Calculated properties

At the transition-state theory on RPBE with r2SCAN+rVV10's prefactor level, a single Cu adatom on W(110) with Cu in a quarter of its top layer (remark: not checked against measurements; the added element's arrangement is assumed) shows a surface-diffusion hop rate per path, lowest-barrier direction, 25 °C of 940000 s⁻¹, a surface-diffusion hop rate per path, lowest-barrier direction, 100 °C of 1.8e+07 s⁻¹, a surface-diffusion hop rate per path, lowest-barrier direction, 250 °C of 5.5e+08 s⁻¹ and a surface-diffusion hop rate per path, lowest-barrier direction, 400 °C of 3.6e+09 s⁻¹. According to transition-state theory on r2SCAN+rVV10, a single adsorbed molybdenum atom on (110)-oriented copper strained 1.5% in biaxial tension (remark: not checked against measurements; the adatom is metastable, as it's lower once it enters or rearranges the surface) has a surface-diffusion hop rate per path, lowest-barrier direction, 25 °C of 4.4e+09 s⁻¹, a surface-diffusion hop rate per path, lowest-barrier direction, 100 °C of 1.4e+10 s⁻¹ and a surface-diffusion hop rate per path, lowest-barrier direction, 250 °C of 5.5e+10 s⁻¹. According to transition-state theory on RPBE with r2SCAN+rVV10's prefactor, a Mn adatom on Ru(0001) (remark: the same calculation in r2SCAN+rVV10 missed its lab check on barriers; only a scale, as the barrier is under 3 kT) has a surface-diffusion hop rate per path, lowest-barrier direction, 400 °C of 1.5e+11 s⁻¹. At the transition-state theory on r2SCAN+rVV10 level, an isolated Cu adatom on Mo(110) with 25% W in the top layer (remark: not checked against measurements; the added element's arrangement is assumed) shows a surface-diffusion hop rate per path, lowest-barrier direction, 25 °C of 1.5e+06 s⁻¹, a surface-diffusion hop rate per path, lowest-barrier direction, 100 °C of 2.3e+07 s⁻¹, a surface-diffusion hop rate per path, lowest-barrier direction, 250 °C of 5.3e+08 s⁻¹ and a surface-diffusion hop rate per path, lowest-barrier direction, 400 °C of 3e+09 s⁻¹. According to transition-state theory on r2SCAN+rVV10 with RPBE's prefactor, a Pt adatom on Co(0001) (remark: this method missed its lab check on barriers) has a surface-diffusion hop rate per path, lowest-barrier direction, 25 °C of 4.7e+10 s⁻¹. According to transition-state theory on PBEsol with r2SCAN+rVV10's prefactor, a single Nb adatom on a (1×1) Nb monolayer on Ta(110) (remark: not checked against measurements; functionals disagree on its spin; the added element's arrangement is assumed) has a surface-diffusion hop rate per path, lowest-barrier direction, 25 °C of 2.3e+07 s⁻¹, a surface-diffusion hop rate per path, lowest-barrier direction, 100 °C of 2.2e+08 s⁻¹, a surface-diffusion hop rate per path, lowest-barrier direction, 250 °C of 3e+09 s⁻¹ and a surface-diffusion hop rate per path, lowest-barrier direction, 400 °C of 1.3e+10 s⁻¹. At the transition-state theory on r2SCAN+rVV10 with RPBE's prefactor level, a H adatom on Ni(100) (remark: this method missed its lab check on barriers) shows a surface-diffusion hop rate per path, lowest-barrier direction, 25 °C of 5.7e+10 s⁻¹. According to transition-state theory on r2SCAN+rVV10, a single Al adatom on TiN(111), with a full layer of O in the places of the next N (remark: this method missed its lab check on barriers; an idealized termination) has a surface-diffusion hop rate per path, lowest-barrier direction, 25 °C of 110 s⁻¹, a surface-diffusion hop rate per path, lowest-barrier direction, 100 °C of 20000 s⁻¹, a surface-diffusion hop rate per path, lowest-barrier direction, 250 °C of 7.9e+06 s⁻¹ and a surface-diffusion hop rate per path, lowest-barrier direction, 400 °C of 2.2e+08 s⁻¹.